a-Ga-Zn-O (cation ratio Ga:Zn = 5:1), Ga atom (bonded to 4 O at 1.80 to 1.88 Å) (the higher in coupling of 2 such), melt-quench model no. 4, without defects | LAK on r2SCAN geometries (remark: such values missed their lab check; a learned potential made the glass) | ⁷¹Ga QCC (C_Q) 27.0 MHz
amorphous InGaZnO_x (In/Ga/Zn molar ratio 1/4/1), Ga atom (bonded to 5 O; 3.94 Å from the defect) at an O vacancy (charge 0; the missing O was bonded to 1 In, 1 Ga and 2 Zn; nearest metals Zn at 1.7 Å, In at 1.7 Å, Zn at 1.8 Å, Ga at 2.4 Å and Ga at 3.6 Å) | LAK on r2SCAN geometries (remark: such values missed their lab check; a learned potential made the glass) | ⁷¹Ga QCC (C_Q) 16.2 MHz
a-In-Ga-O (cation ratio In:Ga = 1:2), Ga atom (bonded to 4 O; 2.57 Å from the defect) at an O vacancy holding two H (charge 0; as two H on metals; the missing O was bonded to 3 Ga; nearest metals Ga at 1.9 Å, Ga at 2.3 Å, Ga at 2.4 Å, Ga at 2.9 Å and Ga at 3.0 Å) | r2SCAN meta-GGA (remark: such values missed their lab check; a learned potential made the glass) | ⁷¹Ga QCC (C_Q) -17.5 MHz | quadrupolar asymmetry 0.66
amorphous InGaZnO_x (In/Ga/Zn molar ratio 2/3/1), Ga atom (with a share of the trapped electrons; neighbours O at 1.90, 1.94 and 1.96 Å; nearest metal In at 2.65 Å; 4.07 Å from the defect) at interstitial H (charge -1; as a hydroxyl; nearest metals Ga at 2.3 Å, Ga at 2.4 Å, In at 2.7 Å, In at 2.8 Å and In at 3.0 Å) | r2SCAN meta-GGA (remark: such values missed their lab check; a learned potential made the glass; metals trap two of the electrons, and in HSE06 such forms are almost never as stable as charge +1; includes a lasting rearrangement of the glass) | ⁷¹Ga QCC (C_Q) -31.8 MHz | quadrupolar asymmetry 0.60
a-In-Ga-O (cation ratio In:Ga = 1:5), Ga atom (bonded to 4 O; 3.79 Å from the defect) at an O vacancy holding one H (charge -1; as H on metal; the missing O was bonded to 1 In and 2 Ga; nearest metals Ga at 1.6 Å, In at 1.7 Å, Ga at 2.2 Å, Ga at 3.3 Å and In at 3.4 Å) | HSE06 on r2SCAN geometries (remark: such values missed their lab check; a learned potential made the glass; metals trap two of the electrons, and in HSE06 such forms are almost never as stable as charge +1; includes a lasting rearrangement of the glass) | ⁷¹Ga QCC (C_Q) -15.6 MHz
amorphous Ga-Zn oxide (Ga:Zn = 2:1), Ga atom (bonded to 4 O; 3.58 Å from the defect) at an O vacancy with one H 3.0 Å away (charge -1; as H on metal; the missing O was bonded to 2 Ga and 2 Zn; the metals nearest to the vacant site are Ga at 1.1 Å, Ga at 1.7 Å, Zn at 2.5 Å, Ga at 3.2 Å and Zn at 3.4 Å) | r2SCAN meta-GGA (remark: such values missed their lab check; a learned potential made the glass; metals trap two of the electrons; includes a lasting rearrangement of the glass) | ⁷¹Ga QCC (C_Q) 22.6 MHz | quadrupolar asymmetry 0.14
amorphous Ga2O3, Ga atom (bonded to 4 O; 3.96 Å from the defect) at an O vacancy (charge 0; the missing O was bonded to 3 Ga; nearest metals Ga at 1.6 Å, Ga at 1.6 Å, Ga at 2.7 Å, Ga at 3.1 Å and Ga at 3.6 Å) | LAK on r2SCAN geometries (remark: such values missed their lab check; a learned potential made the glass) | ⁷¹Ga QCC (C_Q) -24.8 MHz
a-Ga-Zn-O (cation ratio Ga:Zn = 1:1), Ga atom (bonded to 4 O; 3.09 Å from the defect) at an O vacancy with one H 4.0 Å away (charge -1; as H on metal; the missing O was bonded to 2 Ga and 2 Zn; the metals nearest to the vacant site are Ga at 1.3 Å, Zn at 1.8 Å, Zn at 2.1 Å, Zn at 3.2 Å and Zn at 3.4 Å) | LAK on r2SCAN geometries (remark: such values missed their lab check; a learned potential made the glass; metals trap two of the electrons) | ⁷¹Ga QCC (C_Q) -13.8 MHz